Calculated properties

We ran r²SCAN+rVV10 on a neutral missing Sr atom in Sr2Au3AgGa4 [P-4m2] (30-atom cell, chemical potentials of the pure elements) and found that its E_f is 3.66 eV.
When a neutral Bi-on-Au antisite (site 2 of 4) in Au8Cu4Bi [C2/m] (26-atom cell, from the pure elements) is calculated with MACE-MPA-0 (machine-learned potential), the E_f is 0.28 eV.
When a neutral S-on-Sn antisite in CdSnS2 [P4/mmm] (32-atom cell, from the pure elements) is calculated with r²SCAN+rVV10, the E_f is 2.02 eV.
We ran PBEsol on neutral Ga on the Y site in YGa5Al [P4/mmm] (28-atom cell, chemical potentials of the pure elements) and found that its E_f is 2.52 eV.
We ran r²SCAN+SOC on neutral Pd on the Mg site in MgPt6Pd [Fm-3m] (32-atom cell, chemical potentials of the pure elements) (remark: doubtful) and found that its E_f is 2.42 eV.
When neutral W on the Ta site in ordered Ta0.5Nb0.5W [Fm-3m] (32-atom cell, chemical potentials of the pure elements) is calculated with r²SCAN+SOC, the E_f is -0.11 eV.
We ran SOGGA11 on neutral interstitial O in FePd2Cu [P4/mmm] (32-atom cell, chemical potentials of the pure elements) (remark: doubtful: it includes the strain energy of another functional's geometry) and found that its E_f is 1.70 eV.
When neutral Cu on the Sn site (site 2 of 2) in Au4CuSn3 [P-6m2] (32-atom cell, chemical potentials of the pure elements) is calculated with PBEsol (remark: doubtful), the E_f is 1.03 eV.
When neutral Ga on the Sb site (site 3 of 4) in InGa6P3Sb4 [Cm] (42-atom cell, chemical potentials of the pure elements) is calculated with PET-OMAD-S (machine-learned potential), the E_f is 0.96 eV.
We ran PBEsol on neutral Ir on the Ga site in Zr4IrGa [P4/mcc] (24-atom cell, chemical potentials of the pure elements) and found that its E_f is -0.43 eV.
When a neutral missing Ag atom in AuAgCuIn [P3m1] (36-atom cell, chemical potentials of the pure elements) is calculated with PET-MAD-S 1.6 (machine-learned potential), the E_f is 0.62 eV.
We ran LDA on a neutral O interstitial in AgIn4AlSe8 [P-42m] (28-atom cell, from the pure elements) (remark: doubtful: it includes the strain energy of another functional's geometry) and found that its E_f is -1.74 eV.
When a neutral S vacancy (site 4 of 4) in Sc5S7 [C2/m] (36-atom cell, Sc-rich) is calculated with r²SCAN, the E_f is 0.38 eV.
When a neutral missing Si atom in ordered Ge0.8Si0.2 [I41/amd] (50-atom host supercell, Si-rich regime) is calculated with PBEsol (remark: doubtful), the E_f is 2.51 eV.
When a neutral missing Te atom (5-fold site) in Sc2Te3 [P-1] (30-atom host supercell, Te-rich regime) is calculated with PET-OMat-S (machine-learned potential), the E_f is 3.12 eV.
When neutral Ru on the Al site (next to 4 Al, 2 Ru and 8 Ti) in Ti4TaRu3Al2 [P4mm] (40-atom cell, chemical potentials of the pure elements) is calculated with BEEF-vdW (remark: doubtful: it includes the strain energy of another functional's geometry), the E_f is -1.01 eV.